* LuSi (space group Cmcm), 0.2 at.% excess Lu: r2SCAN + transition-state theory with r2SCAN vibrations (remark: this method missed its lab check on diffusion in compounds; a lower path may exist) local Arrhenius slope at 300 °C, as an activation energy, of the net-transport (not tracer) diffusivity of Lu in the b direction 4.13 eV, log₁₀(Db / cm² s⁻¹) for net Lu transport at 100 °C (non-tracer) -57.9, log₁₀(Db / cm² s⁻¹) for net Lu transport at 300 °C (non-tracer) -38.5, log₁₀(Db / cm² s⁻¹) for net Lu transport at 400 °C (non-tracer) -33.1, pre-exponential factor of the net-transport (non-tracer) diffusion coefficient of Lu along the b axis 0.008 cm²/s, activation volume for net-transport (non-tracer) diffusion of Lu along the b axis 0.79 atomic volumes
* Al₃Lu (space group Pm-3m, #221), Al-rich by 0.2 at.%: r2SCAN + transition-state theory with r2SCAN vibrations (remark: this method missed its lab check on diffusion in compounds; a lower path may exist) -d ln D/d(1/kBT) at 300 °C, D being the net-transport (not tracer) diffusivity of Lu 3.72 eV, base-10 logarithm of the net-transport diffusion coefficient of lutetium, as distinct from its tracer value, in cm²/s at 100 °C -51.7, base-10 logarithm of the net-transport diffusion coefficient of lutetium, as distinct from its tracer value, in cm²/s at 300 °C -34.2, base-10 logarithm of the net-transport diffusion coefficient of lutetium, as distinct from its tracer value, in cm²/s at 400 °C -29.3, D0 of Lu for net transport (not tracer diffusion) 0.04 cm²/s, diffusion activation volume of Lu, net mass transport rather than tracer 1.60 atomic volumes